Relaxed structures from a DFT study of Mn on Si's site at the Lomer edge dislocation in Si (Fd-3m)

They can include metastable forms and reference structures, such as a clean host or a free molecule. Learned potentials proposed many of the starting structures, and made any amorphous part.

The defect in the dipole's cell (MnSi559, charge -2, net moment 5 μB), relaxed in r2SCAN:
560
Lattice="19.118 -19.3038 -1.9265 19.1181 19.3038 1.9234 0 0 15.3992" pbc="T T T"
Si 19.204 -17.247 -0.001
Si 21.218 -15.866 -0.001
Si 17.402 -15.828 0.006
Si 15.894 -11.684 -0.001
Si 19.632 -11.737 -0.001
Si 23.472 -11.731 -0.002
Si 12.126 -11.561 -0.001
Si 25.448 -10.364 -0.002
Si 10.194 -10.296 -0.001
Si 14.049 -10.297 -0.001
Si 17.782 -10.321 -0.001
Si 21.554 -10.342 -0.002
Si 8.273 -6.475 0
Si 12.114 -6.474 -0.001
Si 15.825 -6.311 -0.001
Si 19.531 -6.193 -0.001
Si 23.405 -6.157 -0.003
Si 27.367 -6.033 0.014
Si 31.257 -6.034 0.015
Si 10.193 -5.241 0
Si 6.491 -5.025 0
Si 13.896 -5.025 -0.001
Si 17.576 -4.816 -0.002
Si 21.393 -4.805 -0.004
Si 25.295 -4.73 -0.016
Si 33.329 -4.732 -0.015
Si 29.312 -4.597 -0.032
Si 9.003 -1.245 -0.001
Si 11.384 -1.246 0
Si 5.415 -0.764 0.001
Si 14.971 -0.764 -0.001
Si 1.548 -0.706 0.001
Si 18.839 -0.706 0
Si 22.709 -0.661 -0.003
Si 35.916 -0.66 -0.005
Si 26.594 -0.53 -0.021
Si 32.032 -0.53 -0.021
Si 18.846 -18.593 1.922
Si 17.588 -14.478 1.929
Si 21.397 -14.495 1.924
Si 19.536 -13.101 1.926
Si 23.396 -13.134 1.923
Si 15.824 -12.997 1.924
Si 10.194 -9.015 1.924
Si 14.049 -9.012 1.924
Si 17.783 -8.985 1.924
Si 21.555 -8.95 1.923
Si 25.447 -8.941 1.932
Si 29.312 -8.918 1.923
Si 8.262 -7.75 1.925
Si 12.125 -7.75 1.924
Si 15.892 -7.624 1.924
Si 19.626 -7.562 1.923
Si 23.472 -7.565 1.92
Si 27.361 -7.488 1.92
Si 10.193 -3.994 1.924
Si 6.583 -3.723 1.925
Si 13.805 -3.723 1.924
Si 17.388 -3.459 1.923
Si 21.215 -3.433 1.921
Si 25.165 -3.339 1.914
Si 33.46 -3.34 1.914
Si 29.313 -3.148 1.889
Si 8.505 -2.479 1.924
Si 11.882 -2.48 1.925
Si 4.987 -2.099 1.925
Si 15.4 -2.098 1.923
Si 19.196 -2.052 1.923
Si 23.056 -2.018 1.919
Si 35.568 -2.018 1.918
Si 27.058 -1.891 1.897
Si 31.567 -1.891 1.896
Si 7.941 1.897 1.925
Si 12.446 1.897 1.925
Si 3.942 2.024 1.925
Si 16.446 2.024 1.925
Si 20.303 2.057 1.924
Si 24.08 2.114 1.933
Si 34.545 2.115 1.931
Si 27.626 2.466 1.91
Si 30.999 2.465 1.911
Si 10.193 3.114 1.925
Si 6.046 3.346 1.925
Si 14.341 3.345 1.925
Si 18.288 3.438 1.925
Si 22.105 3.474 1.931
Si 25.702 3.714 1.922
Si 32.922 3.714 1.922
Si 29.313 3.984 1.921
Si 8.259 7.49 1.925
Si 12.128 7.489 1.925
Si 16.034 7.572 1.925
Si 19.874 7.567 1.925
Si 23.612 7.62 1.923
Si 27.38 7.742 1.923
Si 10.194 8.936 1.923
Si 14.058 8.939 1.924
Si 17.952 8.96 1.924
Si 21.724 8.983 1.923
Si 25.457 9.006 1.924
Si 23.681 12.992 1.924
Si 16.101 13.146 1.924
Si 19.975 13.11 1.925
Si 18.112 14.499 1.922
Si 21.929 14.487 1.923
Si 19.197 -17.251 3.848
Si 21.213 -15.868 3.847
Si 17.389 -15.841 3.848
Si 15.892 -11.684 3.849
Si 19.635 -11.733 3.848
Si 12.126 -11.561 3.849
Si 10.194 -10.295 3.85
Si 14.048 -10.296 3.849
Si 17.782 -10.321 3.849
Si 21.555 -10.34 3.848
Si 8.273 -6.474 3.85
Si 12.115 -6.474 3.849
Si 15.826 -6.311 3.849
Si 19.532 -6.193 3.848
Si 23.401 -6.163 3.846
Si 27.355 -6.031 3.842
Si 31.269 -6.031 3.842
Si 10.193 -5.24 3.849
Si 6.49 -5.025 3.85
Si 13.898 -5.025 3.849
Si 17.578 -4.816 3.848
Si 21.396 -4.804 3.847
Si 25.292 -4.733 3.843
Si 33.332 -4.734 3.843
Si 29.312 -4.552 3.842
Si 9.002 -1.245 3.849
Si 11.385 -1.246 3.85
Si 5.41 -0.765 3.85
Si 14.976 -0.765 3.849
Si 1.539 -0.708 3.849
Si 18.849 -0.708 3.848
Si 22.723 -0.667 3.846
Si 35.901 -0.667 3.845
Si 26.665 -0.554 3.834
Si 31.96 -0.554 3.834
Si 7.546 0.545 3.849
Si 12.841 0.545 3.849
Si 3.603 0.669 3.85
Si 16.784 0.669 3.848
Si 20.659 0.711 3.847
Si 24.531 0.768 3.846
Si 34.095 0.769 3.844
Si 28.12 1.24 3.843
Si 30.505 1.239 3.843
Si 10.193 4.576 3.85
Si 6.172 4.744 3.85
Si 18.109 4.809 3.85
Si 25.61 5.017 3.846
Si 33.014 5.017 3.846
Si 29.313 5.231 3.846
Si 8.232 6.041 3.849
Si 12.155 6.04 3.849
Si 16.109 6.169 3.85
Si 23.682 6.307 3.848
Si 27.393 6.467 3.848
Si 31.232 6.468 3.848
Si 21.723 10.319 3.849
Si 25.456 10.291 3.848
Si 17.951 10.352 3.849
Si 16.034 11.737 3.847
Si 19.879 11.741 3.849
Si 23.613 11.679 3.848
Si 12.145 11.815 3.846
Si 22.117 15.844 3.848
Si 18.29 15.871 3.847
Si 20.309 17.252 3.847
Si 23.468 -11.736 3.852
Si 25.443 -10.373 3.852
Si 14.215 4.743 3.85
Si 21.919 4.825 3.854
Si 19.97 6.202 3.852
Si 14.059 10.362 3.858
Si 18.847 -18.593 5.774
Si 17.587 -14.479 5.767
Si 21.393 -14.5 5.772
Si 19.535 -13.102 5.77
Si 23.39 -13.142 5.772
Si 15.823 -12.998 5.774
Si 10.194 -9.015 5.774
Si 14.05 -9.012 5.774
Si 17.784 -8.984 5.774
Si 21.556 -8.951 5.773
Si 25.452 -8.931 5.773
Si 29.312 -8.918 5.773
Si 8.262 -7.75 5.775
Si 12.125 -7.749 5.774
Si 15.893 -7.624 5.774
Si 19.628 -7.562 5.773
Si 23.472 -7.564 5.773
Si 27.375 -7.471 5.773
Si 10.193 -3.994 5.774
Si 6.582 -3.723 5.774
Si 13.805 -3.723 5.774
Si 17.39 -3.459 5.773
Si 21.218 -3.434 5.773
Si 25.168 -3.342 5.773
Si 33.457 -3.342 5.773
Si 29.312 -3.115 5.772
Si 8.505 -2.479 5.774
Si 11.882 -2.48 5.774
Si 4.985 -2.099 5.775
Si 15.402 -2.099 5.773
Si 19.199 -2.052 5.773
Si 23.06 -2.019 5.773
Si 35.564 -2.018 5.772
Si 27.06 -1.889 5.773
Si 31.564 -1.89 5.772
Si 7.939 1.896 5.774
Si 12.448 1.895 5.774
Si 3.938 2.022 5.774
Si 16.449 2.022 5.774
Si 20.309 2.053 5.773
Si 24.104 2.096 5.773
Si 34.521 2.097 5.772
Si 27.625 2.469 5.772
Si 31 2.469 5.773
Si 10.193 3.112 5.774
Si 6.044 3.344 5.774
Si 14.343 3.343 5.774
Si 18.292 3.436 5.773
Si 22.117 3.461 5.774
Si 25.704 3.717 5.773
Si 32.92 3.717 5.772
Si 29.313 3.986 5.772
Si 8.258 7.487 5.776
Si 12.129 7.487 5.776
Si 16.037 7.567 5.778
Si 19.872 7.57 5.774
Si 23.614 7.62 5.773
Si 27.381 7.742 5.773
Si 10.193 8.935 5.773
Si 14.062 8.931 5.779
Si 17.951 8.961 5.774
Si 21.724 8.983 5.774
Si 25.457 9.007 5.773
Si 23.679 12.993 5.773
Si 16.105 13.14 5.773
Si 19.973 13.11 5.774
Si 18.109 14.499 5.772
Si 21.926 14.487 5.773
Si 19.202 -17.248 7.699
Si 21.216 -15.868 7.698
Si 17.402 -15.829 7.69
Si 15.893 -11.684 7.699
Si 19.631 -11.738 7.697
Si 23.467 -11.737 7.693
Si 12.126 -11.562 7.699
Si 25.442 -10.373 7.693
Si 10.194 -10.297 7.699
Si 14.049 -10.297 7.698
Si 17.782 -10.322 7.698
Si 21.552 -10.344 7.697
Si 8.273 -6.474 7.699
Si 12.115 -6.474 7.699
Si 15.826 -6.311 7.699
Si 19.533 -6.193 7.698
Si 23.402 -6.162 7.699
Si 27.356 -6.031 7.704
Si 31.269 -6.031 7.704
Si 10.193 -5.24 7.699
Si 6.49 -5.025 7.699
Si 13.898 -5.025 7.699
Si 17.578 -4.816 7.698
Si 21.397 -4.804 7.7
Si 25.292 -4.733 7.703
Si 33.332 -4.734 7.703
Si 29.313 -4.551 7.703
Si 9.002 -1.245 7.699
Si 11.385 -1.246 7.699
Si 5.41 -0.765 7.699
Si 14.976 -0.765 7.698
Si 1.539 -0.709 7.7
Si 18.849 -0.709 7.699
Si 22.723 -0.668 7.7
Si 35.901 -0.667 7.699
Si 26.666 -0.554 7.711
Si 31.96 -0.554 7.711
Si 7.546 0.545 7.699
Si 12.841 0.545 7.699
Si 3.603 0.669 7.7
Si 16.784 0.669 7.699
Si 20.659 0.711 7.699
Si 24.531 0.768 7.701
Si 34.095 0.769 7.699
Si 28.12 1.24 7.702
Si 30.505 1.239 7.703
Si 10.193 4.574 7.699
Si 6.171 4.742 7.699
Si 14.216 4.741 7.699
Si 18.112 4.804 7.698
Si 21.92 4.824 7.693
Si 25.611 5.017 7.7
Si 33.014 5.017 7.699
Si 29.313 5.23 7.699
Si 8.232 6.038 7.699
Si 12.155 6.038 7.699
Si 16.114 6.162 7.699
Si 19.971 6.201 7.696
Si 23.683 6.306 7.698
Si 27.393 6.467 7.698
Si 31.232 6.467 7.697
Si 21.722 10.32 7.698
Si 25.456 10.292 7.698
Si 14.054 10.373 7.699
Si 17.95 10.351 7.7
Si 16.034 11.739 7.699
Si 19.877 11.742 7.699
Si 23.613 11.68 7.698
Si 12.131 11.832 7.699
Si 22.115 15.844 7.698
Si 18.287 15.869 7.699
Si 20.306 17.251 7.698
Si 18.855 -18.592 9.624
Si 17.586 -14.482 9.622
Si 21.398 -14.495 9.622
Si 19.535 -13.103 9.623
Si 23.396 -13.134 9.622
Si 15.824 -12.998 9.624
Si 10.194 -9.016 9.624
Si 14.049 -9.013 9.623
Si 17.783 -8.985 9.623
Si 21.555 -8.952 9.622
Si 25.447 -8.942 9.613
Si 29.312 -8.919 9.622
Si 8.262 -7.751 9.624
Si 12.125 -7.75 9.623
Si 15.892 -7.625 9.623
Si 19.626 -7.563 9.623
Si 23.471 -7.566 9.624
Si 27.36 -7.489 9.625
Si 10.193 -3.994 9.624
Si 6.583 -3.723 9.624
Si 13.805 -3.723 9.624
Si 17.388 -3.459 9.623
Si 21.216 -3.433 9.625
Si 25.165 -3.339 9.631
Si 33.46 -3.34 9.632
Si 8.505 -2.479 9.624
Si 11.882 -2.48 9.624
Si 4.987 -2.099 9.625
Si 15.4 -2.098 9.624
Si 19.196 -2.052 9.624
Si 23.056 -2.018 9.627
Si 35.568 -2.018 9.626
Si 27.058 -1.891 9.649
Si 31.567 -1.891 9.649
Si 7.94 1.896 9.624
Si 12.446 1.896 9.624
Si 3.942 2.023 9.624
Si 16.446 2.023 9.623
Si 20.304 2.055 9.623
Si 24.081 2.113 9.614
Si 34.545 2.115 9.612
Si 27.626 2.466 9.635
Si 30.999 2.465 9.635
Si 10.193 3.113 9.624
Si 6.046 3.344 9.624
Si 14.341 3.344 9.624
Si 18.289 3.436 9.624
Si 22.105 3.474 9.616
Si 25.703 3.713 9.624
Si 32.922 3.713 9.623
Si 29.313 3.984 9.624
Si 8.258 7.487 9.623
Si 12.129 7.487 9.622
Si 16.038 7.566 9.62
Si 19.875 7.565 9.623
Si 23.613 7.619 9.623
Si 27.38 7.742 9.623
Si 10.194 8.934 9.625
Si 14.062 8.931 9.62
Si 17.953 8.959 9.623
Si 21.724 8.982 9.623
Si 25.457 9.006 9.622
Si 23.679 12.993 9.623
Si 16.105 13.14 9.626
Si 19.973 13.11 9.624
Si 18.109 14.499 9.625
Si 21.926 14.487 9.624
Si 29.313 -3.148 9.656
Si 19.204 -17.246 11.548
Si 21.219 -15.865 11.548
Si 17.396 -15.836 11.548
Si 15.894 -11.684 11.548
Si 19.633 -11.736 11.548
Si 23.472 -11.731 11.547
Si 12.126 -11.562 11.549
Si 25.448 -10.364 11.548
Si 14.049 -10.297 11.548
Si 17.783 -10.321 11.548
Si 21.554 -10.342 11.548
Si 8.273 -6.475 11.549
Si 12.114 -6.475 11.548
Si 15.825 -6.311 11.548
Si 19.531 -6.194 11.547
Si 23.405 -6.158 11.547
Si 27.367 -6.034 11.53
Si 31.257 -6.034 11.531
Si 10.193 -5.241 11.549
Si 6.491 -5.025 11.549
Si 13.897 -5.025 11.548
Si 17.576 -4.816 11.548
Si 21.393 -4.805 11.55
Si 9.003 -1.245 11.548
Si 11.384 -1.246 11.549
Si 5.415 -0.764 11.549
Si 14.972 -0.764 11.548
Si 1.548 -0.706 11.549
Si 18.84 -0.706 11.548
Si 35.915 -0.661 11.549
Si 7.548 0.546 11.549
Si 12.838 0.546 11.549
Si 3.609 0.67 11.549
Si 16.778 0.67 11.548
Si 20.65 0.712 11.548
Si 24.504 0.791 11.53
Si 34.122 0.793 11.528
Si 10.193 4.576 11.549
Si 6.172 4.744 11.548
Si 14.215 4.743 11.549
Si 18.108 4.809 11.548
Si 21.921 4.821 11.548
Si 25.609 5.016 11.549
Si 33.015 5.015 11.549
Si 29.313 5.232 11.548
Si 8.232 6.041 11.549
Si 12.155 6.04 11.549
Si 16.109 6.169 11.549
Si 19.972 6.2 11.548
Si 23.682 6.306 11.548
Si 27.392 6.466 11.547
Si 31.233 6.467 11.547
Si 21.723 10.319 11.547
Si 25.456 10.291 11.547
Si 14.059 10.362 11.54
Si 17.951 10.35 11.548
Si 19.879 11.74 11.548
Si 23.613 11.679 11.547
Si 22.117 15.844 11.549
Si 20.309 17.252 11.549
Si 25.295 -4.731 11.561
Si 33.329 -4.732 11.561
Si 29.312 -4.596 11.577
Si 22.709 -0.661 11.55
Si 26.594 -0.53 11.566
Si 32.032 -0.53 11.566
Si 28.115 1.214 11.552
Si 30.509 1.214 11.553
Si 16.035 11.737 11.551
Si 12.145 11.815 11.552
Si 18.29 15.871 11.55
Si 18.856 -18.591 13.473
Si 17.586 -14.481 13.473
Si 21.398 -14.495 13.473
Si 19.535 -13.103 13.473
Si 23.396 -13.134 13.472
Si 15.824 -12.998 13.473
Si 10.194 -9.015 13.474
Si 14.05 -9.012 13.473
Si 17.784 -8.984 13.473
Si 21.557 -8.95 13.472
Si 25.458 -8.926 13.472
Si 29.312 -8.913 13.472
Si 8.262 -7.75 13.474
Si 12.125 -7.75 13.473
Si 15.893 -7.624 13.473
Si 19.628 -7.561 13.473
Si 23.474 -7.563 13.472
Si 27.375 -7.466 13.472
Si 10.193 -3.995 13.474
Si 6.587 -3.724 13.474
Si 13.8 -3.724 13.473
Si 17.374 -3.459 13.473
Si 21.184 -3.431 13.473
Si 25.113 -3.307 13.472
Si 33.513 -3.308 13.472
Mn 29.314 -2.95 13.472
Si 8.507 -2.479 13.474
Si 11.88 -2.48 13.474
Si 4.995 -2.099 13.475
Si 15.392 -2.098 13.473
Si 19.177 -2.051 13.473
Si 23.018 -2.026 13.473
Si 35.606 -2.026 13.472
Si 26.968 -1.861 13.472
Si 31.659 -1.861 13.472
Si 7.941 1.897 13.474
Si 12.446 1.897 13.474
Si 3.943 2.024 13.474
Si 16.445 2.024 13.473
Si 20.302 2.057 13.473
Si 24.089 2.105 13.473
Si 34.537 2.106 13.472
Si 27.629 2.465 13.472
Si 30.996 2.464 13.473
Si 10.193 3.114 13.474
Si 6.046 3.345 13.474
Si 14.34 3.345 13.474
Si 18.287 3.438 13.474
Si 22.11 3.467 13.473
Si 25.704 3.711 13.473
Si 32.92 3.71 13.472
Si 29.313 3.985 13.472
Si 8.259 7.49 13.474
Si 12.128 7.489 13.474
Si 16.034 7.572 13.474
Si 19.874 7.567 13.473
Si 23.612 7.62 13.473
Si 27.38 7.742 13.473
Si 10.194 8.936 13.476
Si 14.058 8.939 13.474
Si 17.952 8.96 13.474
Si 21.723 8.983 13.473
Si 25.457 9.006 13.473
Si 29.312 9.007 13.472
Si 23.681 12.992 13.472
Si 16.102 13.145 13.474
Si 19.975 13.11 13.473
Si 18.112 14.499 13.476
Si 21.929 14.487 13.473
Si 7.548 0.546 15.399
Si 12.838 0.546 15.399
Si 3.609 0.67 15.4
Si 16.778 0.67 15.399
Si 20.65 0.712 15.398
Si 24.504 0.792 15.416
Si 34.122 0.793 15.415
Si 28.115 1.214 15.392
Si 30.509 1.214 15.392
Si 10.194 4.577 15.399
Si 6.172 4.744 15.399
Si 14.215 4.743 15.399
Si 18.108 4.809 15.399
Si 21.921 4.822 15.399
Si 25.609 5.016 15.396
Si 33.016 5.016 15.396
Si 29.313 5.232 15.396
Si 8.232 6.041 15.399
Si 12.155 6.041 15.399
Si 16.109 6.169 15.399
Si 19.972 6.2 15.399
Si 23.682 6.306 15.397
Si 27.392 6.466 15.398
Si 31.233 6.467 15.397
Si 21.722 10.32 15.398
Si 25.456 10.291 15.398
Si 14.049 10.377 15.399
Si 17.949 10.352 15.399
Si 16.032 11.74 15.399
Si 19.877 11.742 15.398
Si 23.613 11.679 15.398
Si 12.131 11.837 15.399
Si 22.131 15.844 15.398
Si 18.322 15.873 15.398
Si 20.328 17.252 15.398
